compound & symmetry & case & theory & remark & overall reaction energy per atom removed [eV] \\
\hline
clean bixbyite In₂O₃(111) & - & reaction In* + 3 CH3SH(g) → In vacancy holding 3 H + In(SCH3)3(g) at a top In atom (originally bonded to 5 O), 1.78 nm² cell & HSE06-D3(BJ)//r2SCAN+rVV10 & r2SCAN+rVV10 missed its lab check on which materials etch & -0.66 \\
bulk ZrF₄ crystal & C2/c & etch reaction ZrF4(s) + 3 C2H6(g) → ZrF(C2H5)3(g) + 3 HF(g) & r2SCAN+rVV10 & - & 10.19 \\
HfF₄ (100) surface & - & reaction Hf* + 4 F* + 3 HCl(g) → Hf vacancy + HfFCl3(g) + 3 HF(g) at a top Hf atom (originally bonded to 6 F), 1.52 nm² cell & r2SCAN+rVV10 & this method missed its lab check on which materials etch & 4.21 \\
bulk MgO crystal & Fm-3m & etch reaction MgO(s) + 2 H(Me2amd)(g) → Mg(Me2amd)2(g) + H2O(g) (Me2amd = N,N'-dimethylacetamidinate) & HSE06-D3(BJ)//r2SCAN+rVV10 & only r2SCAN+rVV10 has a lab check's verdict & 2.25 \\
bulk LaF₃ crystal & P-3c1 & etch reaction LaF3(s) + 2 HI(g) → LaFI2(g) + 2 HF(g) & rev-vdW-DF2//r2SCAN+rVV10 & only r2SCAN+rVV10 has a lab check's verdict & 4.21 \\
α-AlF3(01-12) at its fivefold site & - & reaction Al* + 3 F* + 3 HI(g) → Al vacancy + AlI3(g) + 3 HF(g) at a top Al atom (originally bonded to 5 F), 1.92 nm² cell & ωB97M-V//r2SCAN+rVV10 & r2SCAN+rVV10 missed its lab check on which materials etch & 6.43 \\
ZnF₂ (110) surface & - & reaction Zn* + 2 F* + Sn(acac)2(g) → Zn vacancy + ZnF(acac)(g) + SnF(acac)(g) at a top Zn atom (originally bonded to 5 F), 1.65 nm² cell & r2SCAN+rVV10 & this method missed its lab check on which materials etch & 3.26 \\
bulk YF₃ crystal & Pnma & etch reaction YF3(s) + H2(g) → YHF2(g) + HF(g) & r2SCAN+rVV10 & - & 7.22 \\